Simulation summary

wurtzite gallium nitride (#186), platinum interstitial (Pt_i); r²SCAN; shortest Pt–N bond length, q = +4 2.07 Å; shortest Pt–N bond length, q = +2 1.81 Å; shortest Pt–N bond length, q = +1 1.91 Å; shortest Pt–N bond length, q = 0 1.98 Å
4H-SiC (P63mc), Cd on Si's site, in its lowest form at each charge; DD-r2SCAN (remark: not checked against measurements); P_min (q = 0), lowest principal value of the elastic dipole tensor Pij (P > 0 for expansion) 12.2 eV; middle principal value of the elastic dipole tensor Pij at q = 0 (positive = expands the crystal) 12.2 eV; elastic dipole tensor, max. principal value (q = 0, > 0 for expansion) 20.8 eV
Pd on Pt's site beside a vacancy of Se in free-standing monolayer 1T-PtSe2; r2SCAN+rVV10 (remark: such values missed their lab check); E(+/0) - E_VBM 0.05 eV; E_CBM - E(+/0) 1.52 eV; position of the +1/0 defect transition level relative to E_vac -5.90 eV; E(0/−) - E_VBM 1.36 eV; E_CBM - E(0/−) 0.21 eV; position of the 0/-1 defect transition level relative to E_vac -4.59 eV
H-terminated Si(111) with one H per top-layer Si atom, etch step (*Si)3SiH + HBr(g) → (*Si)2SiHBr + *SiH (HBr breaking the Si-Si back bond), 1.15 nm² cell; r2SCAN+rVV10; silicon-bromine distance in the transition-state geometry, for the bond that forms 3.04 Å; silicon-hydrogen distance in the transition-state geometry, for the bond that forms 1.70 Å; interatomic Br-H distance in the activated complex (bond cleaved by the reaction) 2.19 Å; Si–Si distance at the saddle point, bond broken by the reaction 2.80 Å; lower-bound estimate of the imaginary harmonic frequency at the transition state 350 cm⁻¹
amorphous WO3 with 4.1 OH per nm² (a model of tungsten's native oxide), inhibitor layer of ethanol (bound by EtOH + OH* → C2H5O* + H2O), 1.46 nm² cell, 0.7 molecules per nm²; r2SCAN+rVV10 (remark: one patch of a glass that a learned potential made; this layer may not form); highest occupied Kohn-Sham eigenvalue of the slab, measured from the vacuum level -7.95 eV; slab CBM vs. vacuum -5.15 eV
amorphous MgSiO3, one H2 molecule, at one cell's lowest site, centred 2.22 Å from the nearest atom of the undisturbed glass, closest contact H to Mg 2.21 Å, at rest; r2SCAN+rVV10 (remark: a learned potential made the glass); highest harmonic frequency from the guest-only partial Hessian 4260 cm⁻¹; 2nd highest harmonic eigenfrequency of the guest with the glass immobilised 710 cm⁻¹; 3rd highest harmonic frequency of the guest (host atoms fixed) 520 cm⁻¹; harmonic vibrational frequency of the guest's 4th highest mode with the glass atoms frozen 470 cm⁻¹; harmonic vibrational frequency of the guest's 5th highest mode with the glass atoms frozen 420 cm⁻¹; harmonic vibrational frequency of the guest's 6th highest mode with the glass atoms frozen 190 cm⁻¹
F-terminated m-HfO2(-111) (18.3 F nm⁻²), surface F atom (bonded to 2 Hf; 0.1 Å above the adsorbate-free surface's top heavy atom; one of 2 alike) beside reacted F2 (split into 2 × F (on Hf)), coverage 0.76 per nm²; HSE06 ΔSCF on r2SCAN+rVV10 geometries (remark: its lab check passed, but had no case like this; the surface is metastable, as it has a lower form; other products may be lower); F 1s XPS binding energy referred to the vacuum level of the surface before adsorption and calibrated to a single measured peak 693.41 eV
CH3C(CH)O on MnP-type RhSi(011), Si-terminated, in the b < a < c axis setting; optB88-vdW//rev-vdW-DF2 (remark: the same calculation in rev-vdW-DF2 missed its lab check); ΔEf (vs. CH4(g), H2O(g), H2(g)) 1.94 eV
the reaction Ni(NO)* → Ni* + NO* on Ni(111); harmonic transition-state theory on rev-vdW-DF2 (remark: this method missed its lab check on barriers); log10 of the reverse rate constant in s⁻¹ at 300 °C, per site at unit coverages 10.8
a Si vacancy near the interface of Si4O5N2 on Si(001), 1.8 Å into the Si from interface 2, at a site bonded to 4 Si, Fermi level at the VBM of Si, against Si; HISS (remark: one site in one model; includes a wider rearrangement of the stack; not converged with the cell's size; not checked against measurements); formation energy of the +1 charge state 3.61 eV; formation energy of the -1 charge state 4.76 eV; formation energy of the -2 charge state 6.38 eV
amorphous SiO2 with 4.1 OH per nm², reaction O-[C4H12NSi]* + Hf(OtBu)4 → O-Hf(OtBu)3* + [C4H12NSi]OtBu (Hf(OtBu)4 = tetrakis(tert-butoxo)hafnium) at a full inhibitor layer of bis(dimethylamino)dimethylsilane (bound by SiMe2(NMe2)2 + H* → SiC4H12N* + C2H7N; 2.1 per nm²), less one molecule per cell,, 1.45 nm² cell; ωB97M-V//r2SCAN+rVV10 (remark: not checked against measurements; crowded by its periodic images; from a constrained structure, not a true saddle; one patch of a glass that a learned potential made; the reference layer relaxed to a lower form; the slab has a lower form); surface reaction barrier starting from the adsorbed state 1.76 eV
splitting of a free TaCl3(OH) molecule into neutral TaCl2(OH) and Cl fragments; PBE0-D3(BJ)//ωB97X-D3(BJ) (remark: not checked against measurements; a ground state's spin is unsure); bond dissociation energy at 0 K 4.35 eV
polar orthorhombic (Pca21) ZrO2 with Y on 6.25% of the cation sites and compensating vacancies on 1.56% of the O sites, clamped to the polar phase's (001) plane at +1% biaxial strain, in its own lowest orientation, one quasi-random Zr30Y2O63 cell; PBEsol (remark: not checked against measurements); relative energy with respect to the ferroelectric Pca2_1 film -4.9 meV per formula unit
loss of Br⁻ from WCl2Br on gas-phase electron attachment to leave neutral WCl2; B2GP-PLYP-D3(BJ)//ωB97X-D3(BJ) (remark: not checked against measurements; a ground state's spin is unsure); Eth (thermochemical, 0 K) 0.69 eV
a-In-Ga-O (cation ratio In:Ga = 2:1), O atom (bonded to 2 In and 1 Ga; 3.39 Å from the defect) at an O vacancy holding one H (charge +1; as H on metal; the missing O was bonded to 1 In and 2 Ga; nearest metals Ga at 2.1 Å, Ga at 2.5 Å, In at 3.1 Å, Ga at 3.2 Å and Ga at 3.6 Å); LAK on r2SCAN geometries (remark: such values missed their lab check; a learned potential made the glass); ¹⁷O NMR quadrupolar coupling parameter C_Q 5.03 MHz
Cl atom loss from gas-phase ZnCl(NC4H8)⁻ to give Zn(NC4H8)⁻, ligand: pyrrolidino; ωB97M-V//ωB97X-D3(BJ) (remark: not checked against measurements); D(0 K) 3.77 eV
Zr(NMe2)4 adsorbed on bare amorphous InGaZnO4, coverage 0.86 per nm², intact; RPBE-D3//r2SCAN+rVV10 (remark: not checked against measurements; partly dissociated, with a bond stretched by over 18%; one small patch, and a learned potential made the glass); adsorption energy (negative if bound) -3.42 eV
otherwise clean Si(001)-2×1, with one P atom in the nearest like top site that isn't bonded to the site, reaction SiH2* → SiH* + H* (decomposition of an adsorbed fragment; the group's H moves to a surface Si atom that is bonded to its site) bridging neighbouring atoms of two dimers in one row (Si and Si), 2.36 nm² cell; HSE06-D3(BJ)//r2SCAN+rVV10 (remark: not checked against measurements); ΔE_rxn, product at the best site found -0.34 eV
a single Ir adatom at an A step (with a square microfacet) of Ru(0001); r2SCAN+rVV10 (remark: this method missed its lab check on barriers; the slab's magnetism may be an artefact); terrace migration energy for hopping, upper terrace 0.620 eV; barrier to adatom hopping along the ascending step edge, on the lower terrace side 1.242 eV; step-descent barrier by hopping, from the upper step edge 0.977 eV; Schwoebel barrier for hopping over the step edge (descent saddle less terrace saddle) 0.366 eV; activation energy for step descent via the exchange mechanism, starting at the upper edge 0.492 eV; Ehrlich–Schwoebel barrier for exchange (step-descent saddle energy minus terrace saddle energy) -0.120 eV
gaseous c-C3F6, name: hexafluorocyclopropane; binary-encounter-Bethe (BEB) theory on Hartree-Fock orbitals with an ωB97M-V threshold (remark: not checked against measurements); electron energy E_max at peak ionization cross section 122 eV
InAs (indium arsenide) (#216), (110) APB with an in-plane rigid-body translation, after sliding sideways from the ideal structure, repeated every 30 Å; TASK on r2SCAN geometries (remark: not checked against measurements; a shift away from the gap comes only from the repetition); theoretical band-gap shrinkage 0.085 eV; ΔEv relative to the perfect crystal 0.154 eV; ΔEc relative to the perfect crystal (positive = higher in energy) 0.068 eV
Si4O5N2 in the amorphous state, one HCl molecule, at one cell's bottleneck, in a ring of 7 Si, 3 N and 4 O atoms, centred 2.23 Å from the nearest atom of the undisturbed glass, closest contact H to O 1.62 Å, at the transition state; r2SCAN+rVV10 (remark: a learned potential made the glass; for the intact gas, which may also react with the glass; the top is approximate, as no saddle converged); net molecular charge (Bader) -0.03 e; internuclear distance of the molecule's bond 1.322 Å; Δr_max of the host atoms 0.42 Å; glass deformation energy E_def 0.69 eV
the reaction Al(CH3)2Cl* → Al(CH3)Cl* + CH3* on Rh(111); r2SCAN+rVV10//rev-vdW-DF2 (remark: the same calculation in rev-vdW-DF2 missed its lab check; it probably has a faster way to split; the slab's lower magnetic state isn't used); activation energy from the adsorbed reactant 0.03 eV; transition-state energy referenced to the vapor-phase reactant -2.41 eV
the gas-phase reaction ZrCl3(NEt2) → ZrCl3(NHEt) + C2H4; transition-state theory on r2SCAN-D4//PBE0-D3(BJ) (remark: not checked against measurements); log10 of the high-pressure-limit rate constant in s⁻¹ at 200 °C -17.8; log10 of the high-pressure-limit rate constant in s⁻¹ at 300 °C -12.3; log10 of the high-pressure-limit rate constant in s⁻¹ at 400 °C -8.3
hydroxylated α-Al2O3(0001), with 15.3 bridging OH per nm², surface O atom (bonded to H and 2 Al, and to Al of the adsorbate; donating 2 H bonds to O; level with the adsorbate-free surface's top heavy atom; one of 3 alike) beside intact adsorbed AlBr3, coverage 0.73 per nm²; r2SCAN+rVV10; bond distance R(O–H) 0.98 Å; shortest O–Al bond 1.90 Å; maximum O–Al bond length 2.02 Å; distance from surface O to the bonded Al atom of the adsorbate 2.00 Å; shortest H···O distance as hydrogen-bond donor 2.02 Å
thermal ALD of Cu on Cu(111) from Cu(dmap)2, then H2, doses: 10 Pa for 2 s then 100 Pa for 10 s, with 5 s purges, dmap: 1-dimethylamino-2-propoxide; a mean-field microkinetic model on r2SCAN+rVV10//rev-vdW-DF2 (worse than guessing on published processes) (remark: this model missed its lab check; the precursor already loosens a ligand as it lands; the model has no sink for the precursor's carbon, so any that stays limits growth; unlimited, CVD-like growth from an endless supply of gas, with solid C favoured); net Cu growth per cycle at 300 °C 82000 atoms/nm²; net Cu growth per cycle at 400 °C 120000 atoms/nm²
H2PO4⁻-assisted hydrolysis of the Si–N bond in Si(NHSiH3)2(NH2)-NH2 (a silicon nitride cluster model) in aqueous solution, 3 further explicit waters, etchant at 1 mol/L, associative path; PBE0-D3(BJ)/SMD//B3LYP-D4 (remark: this method missed its lab check); ΔG(separated reactants → adduct IM3) at 25 °C -0.9 kJ mol⁻¹; free energy ΔG of the fourth reaction intermediate referenced to infinitely separated reactants (adduct, 25 °C) -18.0 kJ mol⁻¹; relative Gibbs energy of transition state 5 (Si–O scission, 25 °C, separated reactants = 0) 27.5 kJ mol⁻¹; relative free energy ΔG of the adduct IM5 at 25 °C (separated reactants taken as zero) -20.6 kJ mol⁻¹; ΔG‡ of the Si-N bond-breaking transition state TS6 with respect to the separated reactants at 25 °C -0.5 kJ mol⁻¹; ΔGPC relative to isolated reactants (T = 25 °C) -56.3 kJ mol⁻¹
HCl_ads → Cl_ads + H_ads on θ-CuAl2(001), Al-terminated; rev-vdW-DF2 (remark: not checked against measurements); reaction energy with each species adsorbed separately -1.48 eV
gas-phase dissociation SnCl4(OMe2) → SnCl4 + Me2O; ωB97M-V//ωB97X-D3(BJ) (remark: not checked against measurements); bond dissociation energy at 0 K 0.40 eV
polar o-phase of ZrO2 (Pca2₁), (001) film at -2% biaxial strain, single domain, axis 1 the long one and 3 along the polarization as counted from fluorite; r2SCAN+rVV10; clamped-ion piezoelectric coefficient e33 0.70 C/m2; relaxed-ion minus clamped-ion piezoelectric constant e33 -1.68 C/m2; clamped-ion C33 436 GPa
elementary step W(CO)2* + * → W(CO)* + CO* on tetragonal WSi2(112) with Si termination; RPBE//rev-vdW-DF2; activation energy from the adsorbed reactant 1.55 eV
TaSi2 (tantalum disilicide) (#180), substitutional nickel impurity at the silicon site (Ni_Si); r²SCAN (remark: not checked against measurements); heat of solution of nickel (references: bulk Ni and bulk Si) 0.48 eV